First-principles data

[r²SCAN+D4] TaTe5 in Cmcm, (021)-oriented surface: electron work function = 4.46 eV
[r²SCAN+D4] Bi2SeS2 in R3m, (0001)-oriented surface: surface formation energy = 0.13 J/m2
[HSE06] GeAsTe3 in P21/m: computed bandgap energy = 0.00 eV
[r²SCAN] MgZnS2 in P-4m2: computed minimum direct energy gap = 3.23 eV
[r²SCAN] Hf3Mo2Ge3 in P63/mcm: G = 71 GPa, Young's modulus = 187 GPa
[r²SCAN] lanthanum iron garnet (La3Fe5O12): average volume per atom = 12.9 Å³ per atom
[r²SCAN+rVV10] Hg(C5H3N6)2·2H2O in P21/c, (001)-oriented surface: IP = 6.40 eV
[HSE06] Fe11Ti5O24 in P1: theoretical density = 4.98 g/cm³, decomposition energy ΔEd (compound minus competing phases) = 32 meV/atom
[r²SCAN+U] NiMnP2O7 in C2: computed bandgap energy = 3.54 eV
[r²SCAN] niobium gallium carbide MAX phase in P63/mmc, Cu at infinite dilution: enthalpy of dissolution per Cu atom = 0.69 eV, enthalpy of dissolution per Cu atom at saturation = 0.69 eV, Cu solute misfit volume ΔV = 1.2 Å³, excess of the dissolution enthalpy at saturation over its element-referenced value = 0.00 eV
[r²SCAN] NaTa3N5 in Cmcm, (001)-oriented surface: surface formation energy = 1.30 J/m2
[r²SCAN+rVV10] La4As3 in I-43d: net spin moment = 0.00 μ_B/atom
[HSE06] Sc3MoN4 in P2/c: computed minimum direct energy gap = 1.46 eV, computed E_gap with SO coupling = 1.27 eV
[HSE06] Li2BaMg(PO4)2 in P-3: computed minimum direct energy gap = 7.92 eV, theoretical density = 3.89 g/cm³, decomposition energy ΔEd (compound minus competing phases) = 7 meV/atom
[r²SCAN] KAgIn in P21/m: formation energy = -0.13 eV atom⁻¹
[r²SCAN] Cu2ZrSn in Fm-3m: formation energy = -0.17 eV atom⁻¹
[band alignment (HSE06, as a correction to r²SCAN+rVV10)] As2Se3 (arsenic(III) selenide) in P21/c, (010)-oriented surface: CBM energy above the H⁺/H₂ level at pH 7 (HSE06) = 0.28 eV, HSE06 driving force for water oxidation at pH 7 = 0.18 eV, HSE06 limiting driving force for water splitting at pH 7 on the most stable surface = 0.18 eV
[RPBE] CaPdPb in P-62m, (11-21)-oriented surface: Ead of H using RPBE = -0.20 eV, ΔE_ads(CO) at the RPBE level = -0.87 eV, difference in adsorption energy (H minus CO) calculated with the RPBE functional = 0.67 eV
[r²SCAN] La2Pd2Ge in C2/c, (110)-oriented surface: electron work function = 2.22 eV
[r²SCAN, against HSE06's band edges] Bi2O2(SO4) in C2/c, interstitial nitrogen atom: depth of the donor charge transition level from the CBM = 2.38 eV, acceptor ionisation energy (EA − EV) = 1.71 eV, ionisation energy of the defect's deepest level with respect to the closer band edge = 1.71 eV
[HSE06] Mg7V9O16 in P-1: computed bandgap energy = 2.90 eV
[r²SCAN] PdSi31B16P16 in C2: formation energy = -0.17 eV atom⁻¹
[r²SCAN+rVV10] TiSi2O6 in C2: average volume per atom = 13.7 Å³ per atom
[HSE06] KNbN2 in Pbca: computed minimum direct energy gap = 3.18 eV, computed E_gap with SO coupling = 3.17 eV
[r²SCAN] UPu6O12 in R-3: computed bandgap energy = 0.00 eV
[r²SCAN] BaPd3Ag2 in Cmmm, (100) surface: surface formation energy = 1.08 J/m2
[r²SCAN] Bi8Zn16V7SbO48 in P1: bulk modulus K = 82 GPa
[r²SCAN] EuC2 (europium dicarbide) in I4/mmm: bulk modulus K = 58 GPa
[r²SCANh] NaGaTe2 in I4/mcm: formation energy = -0.75 eV atom⁻¹
[r²SCAN+rVV10] LiGa(CO3)2 in R-3: computed bandgap energy = 4.52 eV
[r²SCAN+rVV10] TlGaTe2 (thallium gallium ditelluride) in I4/mcm, (110)-oriented surface: IP = 4.50 eV
[r²SCAN+U+rVV10] K3MoCl6 (tripotassium hexachloromolybdate) in P21/c, (11-1)-oriented surface: IP = 5.41 eV